First-principles data

InGa2AlO6 in R3 (+2.4% biaxial strain in the (0001) plane) was studied in PBEsol, where its energy relative to the unstrained cell equals 14.86 meV/atom and its mean in-plane stress, positive in tension equals 9.793 GPa. Ni3CdCs4F12 in No. 166 (ε_biax = +2.4% in the (0001) plane) was studied in PET-OMat-S+D3(BJ) (machine-learned potential), where its energy relative to the unstrained cell equals 4.969 meV/atom and its mean in-plane stress, positive in tension equals 1.890 GPa. TiTaV2C4 in No. 13 (ε_biax = +0.75% in the (100) plane) was studied in PET-OMAD-S (machine-learned potential), where its energy relative to the unstrained cell equals 1.534 meV/atom and its mean in-plane stress, positive in tension equals 3.524 GPa. Within MEAM (force field), NiFeMn in No. 8 (uniaxial strain ∥ [010]: -1.5%) is found to have an energy relative to the unstrained cell of 1.495 meV/atom and a uniaxial stress, positive in tension of -2.793 GPa. Hg2SSe in P3m1 (+3% biaxial strain in the (0001) plane) was studied in PBEsol, where its energy relative to the unstrained cell equals 13.03 meV/atom and its mean in-plane stress, positive in tension equals 2.540 GPa. Within PBEsol, aluminium arsenide ((110)-plane biaxial strain: -4.5%, cell clamped out of plane) is found to have an energy relative to the unstrained cell of 55.58 meV/atom and a mean in-plane stress, positive in tension of -9.327 GPa. YSc2AlN4 in I4/mmm (+3% uniaxial strain along [100], other dimensions held) was studied in PET-OMat-S (machine-learned potential), where its energy relative to the unstrained cell equals 9.381 meV/atom and its uniaxial stress, positive in tension equals 7.997 GPa. Within rigid-ion Morse (force field), SnZrBa2O6 in No. 123 (uniaxial strain ∥ [001]: +1.5%) is found to have an energy relative to the unstrained cell of 2.628 meV/atom and a uniaxial stress, positive in tension of 3.804 GPa. Within PBE, ditantalum pentoxide in No. 59 (ε_biax = -2% in the (100) plane) is found to have an energy relative to the unstrained cell of 15.02 meV/atom and a mean in-plane stress, positive in tension of -9.060 GPa. PdPtRb4F12 in No. 166 (ε_biax = -1.6% in the (0001) plane) was studied in rev-vdW-DF2, where its energy relative to the unstrained cell equals 1.262 meV/atom and its mean in-plane stress, positive in tension equals -0.713 GPa. Within PET-OMAD-S (machine-learned potential), cubic Sc2O3 in Ia-3 (+3.38% shear strain between [001] and [110]) is found to have an energy relative to the unstrained cell of 3.573 meV/atom and a shear stress of 2.884 GPa. PbHgMn4 in No. 187 (ε_biax = +1.2% in the (10-10) plane) was studied in PBEsol (remark: doubtful), where its energy relative to the unstrained cell equals 1.884 meV/atom. ordered Hg0.5Zn0.5S in No. 156 (uniaxial strain ∥ [11-20]: -1%) was studied in PBE, where its energy relative to the unstrained cell equals 0.479 meV/atom and its uniaxial stress, positive in tension equals -0.575 GPa. Within PBE+D3(BJ), γ-copper monobromide in No. 216 (uniaxial strain ∥ [111]: +2%) is found to have an energy relative to the unstrained cell of 0.986 meV/atom and a uniaxial stress, positive in tension of 0.684 GPa. Within PBEsol, ferroelectric orthorhombic hafnium(IV) oxide (ε_biax = -1.5% in the (001) plane) is found to have an energy relative to the unstrained cell of 8.149 meV/atom and a mean in-plane stress, positive in tension of -7.848 GPa. A15 triniobium aluminide (uniaxial strain ∥ [110]: -0.5%) was studied in PET-OMat-S (machine-learned potential), where its energy relative to the unstrained cell equals 0.033 meV/atom and its uniaxial stress, positive in tension equals -0.299 GPa. SnZrS2Se2 in No. 5 (uniaxial strain ∥ [010]: -1.5%) was studied in PBEsol (remark: doubtful: it relaxed to a cell whose proportions differ from the given one's by over 8%), where its energy relative to the unstrained cell equals 0.142 meV/atom and its uniaxial stress, positive in tension equals -0.112 GPa. Within PBE, GaInPSb in No. 25 (ε_biax = -2.4% in the (100) plane) is found to have an energy relative to the unstrained cell of 11.75 meV/atom and a mean in-plane stress, positive in tension of -2.753 GPa. SrTiO3 in Imma (-1.6% biaxial strain in the (001) plane) was studied in rigid-ion Morse (force field) (remark: doubtful), where its energy relative to the unstrained cell equals 7.077 meV/atom and its mean in-plane stress, positive in tension equals -6.020 GPa. ordered Ge0.5Si0.5O2 in No. 5 (ε_biax = +1.6% in the (001) plane) was studied in PBE, where its energy relative to the unstrained cell equals 1.807 meV/atom and its mean in-plane stress, positive in tension equals 1.110 GPa. α-quartz germanium(IV) oxide (ε_biax = +2% in the (0001) plane) was studied in LAK, where its energy relative to the unstrained cell equals 1.567 meV/atom and its mean in-plane stress, positive in tension equals 1.425 GPa. AlGa2AsSb2 in No. 156 (ε_biax = +1% in the (0001) plane) was studied in WC, where its energy relative to the unstrained cell equals 2.013 meV/atom and its mean in-plane stress, positive in tension equals 1.186 GPa. gamma′-Fe4C (ε_biax = +3% in the (001) plane) was studied in WC (remark: doubtful: it includes the strain energy of another functional's geometry), where its energy relative to the unstrained cell equals 35.14 meV/atom. ordered W0.75Mo0.25 in No. 10 (uniaxial strain ∥ [100]: -0.75%) was studied in PBEsol (remark: doubtful), where its energy relative to the unstrained cell equals 1.192 meV/atom. Within PBEsol, CdZnO2 in R3m (+0.5% biaxial strain in the (0001) plane) is found to have an energy relative to the unstrained cell of 0.277 meV/atom and a mean in-plane stress, positive in tension of 0.781 GPa. Within PBEsol, CuIn3As2Se2 in P-4m2 (+1.5% uniaxial strain along [110]) is found to have an energy relative to the unstrained cell of 0.651 meV/atom. A two-dimensional structure of W3NbS8 (ε = +2.4% along the shortest lattice translation, zero transverse strain) was studied in PET-MAD-S 1.6 (machine-learned potential), where its energy relative to the unstrained cell equals 7.389 meV/atom and its uniaxial stress, positive in tension equals 3.060 N/m. magnesium telluride in No. 225 (uniaxial strain ∥ [111]: +2%) was studied in PBE+D3(BJ), where its energy relative to the unstrained cell equals 2.485 meV/atom and its uniaxial stress, positive in tension equals 1.589 GPa. ordered Cd0.5Hg0.5Br2 in No. 115 ((001)-plane biaxial strain: +2%, cell clamped out of plane) was studied in PBE+D3, where its energy relative to the unstrained cell equals 3.049 meV/atom and its mean in-plane stress, positive in tension equals 0.684 GPa. A sheet of C (+1.5% biaxial strain in its plane) was studied in PBEsol, where its energy relative to the unstrained cell equals 14.78 meV/atom and its mean in-plane stress, positive in tension equals 5.894 N/m. B2 AlSc in No. 221 (ε_biax = -1.2% in the (001) plane) was studied in PET-OMAD-S (machine-learned potential), where its energy relative to the unstrained cell equals 1.092 meV/atom and its mean in-plane stress, positive in tension equals -0.712 GPa. Within LDA, AlGaNP in No. 156 (ε_biax = -3% in the (10-10) plane) is found to have an energy relative to the unstrained cell of 20.66 meV/atom and a mean in-plane stress, positive in tension of -7.475 GPa.